Calculated properties

anatase TiO2 with 1 Sb for Ti and 1 N for O in 8 formula units, lowest arrangement found, stress-free by LDA (remark: the same calculation in r2SCAN+rVV10 missed its lab check; these methods wrongly put other TiO2 phases below rutile) -> ΔE vs. rutile 5.7 meV per formula unit
Dy-substituted anatase TiO<sub>2</sub> with 2 Dy on the Ti sublattice and 1 vacancy on the O sublattice per 8 f.u., lowest-energy configuration found, zero stress by r²SCAN+rVV10 (remark: this method missed its lab check; the anatase cell is probably only metastable; the anatase cell is partly reconstructed; these methods wrongly put other TiO2 phases below rutile) -> ΔE vs. rutile -74.3 meV per formula unit
(Er, Ta) co-doped anatase TiO<sub>2</sub> (1 Er_Ti + 1 Ta_Ti in 8 f.u.), lowest-energy configuration found, zero stress by GGA-PBEsol (remark: the same calculation in r2SCAN+rVV10 missed its lab check; these methods wrongly put other TiO2 phases below rutile) -> ΔE vs. rutile -61.5 meV per formula unit
aluminum-doped TiO<sub>2</sub> anatase (4 Al in place of titanium and 2 vacant oxygen sites in 16 formula units), lowest-energy configuration found, zero stress by HSE06 on r²SCAN+rVV10 geometries (remark: the same calculation in r2SCAN+rVV10 missed its lab check; a lower form of the anatase cell exists; these methods wrongly put other TiO2 phases below rutile) -> ΔE vs. rutile -48.4 meV per formula unit